DFT results

compound & symmetry & method & formation enthalpy [eV atom⁻¹] \\
\hline
RuPtCuSi & F-43m & r²SCAN & -0.38 \\
Li$_4$RhSiO$_6$ & C2 & r²SCAN & -2.11 \\
PrAuAl & Pnma & r²SCAN & -0.80 \\
WRu$_5$Ga$_4$ & P4/mmm & r²SCAN & -0.29 \\